According to DFT (PBEsol), a C substitutional on N (C_N) (site 4 of 4) in Ta₃W₄N₇ (space group P6̄m2, hexagonal) (4.76% C) has a density of states within about 0.4 eV of the Fermi level of 0.385 states/eV per atom. According to DSH, Co₃RhAs₄S₄ (space group R3, rhombohedral) has a calculated band gap of 1.9 eV. At the DFT (PBEsol) level, a neutral Ga antisite on the Al site (Ga_Al) (next to 1 As and 3 P) in GaAl₃P₃As (space group Amm2, orthorhombic) (32-atom cell, from the pure elements) shows a defect formation energy of 0.3 eV. According to r²SCAN+SOC, a Zn substitutional on Al (Zn_Al) in MoAl (space group Fd3̄m, cubic) (1 in 16) has a substitution energy of 0.9 eV. At the HSE06 hybrid DFT level, a (100) slab of RhPt₂Zn (space group I4/mmm, tetragonal) (3.8 Å film) shows a net moment of 0.3 μB/atom. At the r2SCAN meta-GGA level, As substituting for Se (next to 1 Nb and 2 Ti) in a sheet of Nb2TiSe6 (1 in 18) shows a lattice constant a of 3.519 Å, a lattice constant b of 18.37 Å, a height between the outermost atoms of 3.376 Å, a mean distance from the doped site to its 3 nearest neighbours of 2.568 Å and a change in area per atom of 0.059 %. At the HSE06+D3 level, InAlS2Se (space group Cmc21) shows a calculated band gap of 2.7 eV. At the SevenNet-0 (machine-learned potential) level, a Bi substitutional on Si (Bi_Si) (site 5 of 6) in Ti₃VSi₈ (space group C2, monoclinic) (1 in 24) shows a substitution energy of 2.6 eV. At the r2SCAN meta-GGA level, a (001) slab of KBr₃ (space group P1̄, triclinic) (21.0 Å film) shows an ionization energy of 6.5 eV. At the PET-MAD-S 1.6 (machine-learned potential) level, Ba₂AgHg₃Ga₆ (space group P6̄m2, hexagonal) shows a highest zone-centre vibration of the computed cell of 159.9 cm⁻¹ and an energy of mixing from BaAg2Ga3 and BaHg2Ga3 in the P6/mmm structure of 2.489 meV/atom. According to HSE06 hybrid DFT, Sr4Pb4S4Te3Se (space group R3m) has an energy of formation of -1.3 eV/atom. At the r²SCAN+rVV10 level, the (11-20) surface of KZnP (space group P63/mmc) (6.1 Å film) shows an electron affinity of 2.7 eV. According to HISS, a (110) slab of RhCu₄Al₅ (space group P4/m, tetragonal) (4.6 Å film) has a work function of 4.2 eV. At the DFT (PBEsol) level, a neutral Cl vacancy in Ba2NiTe4O10Cl2 (space group P-1) (38-atom cell, from the pure elements) shows a defect formation energy of 2.5 eV. According to SevenNet-l3i5+D3(BJ) (machine-learned potential), a (010) slab of GaAl₃P₂Sb₂ (space group Cm, monoclinic) (4.1 Å film) has a surface energy of 0.7 J/m2. At the r²SCAN+D3(BJ) level, a neutral Mo-site vacancy (V_Mo) (next to 4 Se and 2 Te) in WMo₃Se₇Te (space group Pm, monoclinic) (24-atom cell) shows a mean outward shift of the defect site's first shell of neighbours of -0.059 Å and a largest shift of a host atom of 0.269 Å. At the r2SCAN meta-GGA level, CaYSn₂ (space group P4/mmm, tetragonal) shows a lattice constant a of 3.511 Å and a lattice constant c of 8.852 Å. At the HSE06 hybrid DFT level, a (100) slab of BaNi₃P₂ (space group C2/m, monoclinic) (6.6 Å film) shows a work function of 2.3 eV. At the DFT-LDA level, a (110) slab of CaSiN₂ (space group I4̄2d, tetragonal) (9.2 Å film) shows an ionization energy of 4.4 eV. At the r2SCAN meta-GGA level, a P substitutional on Te (P_Te) in Sc₄CuTe (space group P2₁/m, monoclinic) (12.5% P) shows a lattice constant a of 5.718 Å, a lattice constant b of 6.014 Å, a lattice constant c of 8.010 Å, a mean distance from the doped site to its 9 nearest neighbours of 2.899 Å and a change in volume per atom of -1.512 %. According to HSE06 hybrid DFT, Y₄BiTe₃ (space group I4/mmm, tetragonal) has a calculated band gap of 0.0 eV. At the r²SCAN+SOC level, a neutral Sn-site vacancy (V_Sn) (site 2 of 3) in Ca₂RhIr₃Sn₄ (space group P4̄m2, tetragonal) (30-atom cell) shows a density of states within about 0.4 eV of the Fermi level of 0.463 states/eV per atom. According to optPBE-vdW, BaCaZn2Sn2 (space group P-3m1) has a density of states within about 0.2 eV of the Fermi level of 0.198 states/eV per atom. At the optB86b-vdW level, a neutral Ta interstitial (Taᵢ) in NaTaN₂ (space group I4̄2d, tetragonal) (32-atom cell) (remark: doubtful: the moment doesn't fit the electron count, so bands are partly filled on this k-mesh) shows a net spin moment of the cell of 0.629 μB and a largest spin moment on one atom of 0.108 μB.